DFT results

1. monoclinic AlNiPt₂Co₂ (space group C2/m, No. 12), under uniaxial strain of +3% in the [001] direction: r²SCAN (remark: doubtful: the cells may be in different spin or electronic states, so their differences needn't come from the stated change) magnetic moment 0.74 μB/atom
2. CrAu5 (space group C2/m): LDA magnetic moment 0.00 μB/atom
3. cubic Ga₄Mn (space group Im-3m, No. 229), +1.5% [110]/[001] shear strain: v2-sregTM (remark: not the ground state) magnetic moment 0.16 μB/atom
4. cubic CoW (space group Pm-3m, No. 221): GGA-PBEsol (remark: not the ground state) magnetic moment 0.78 μB/atom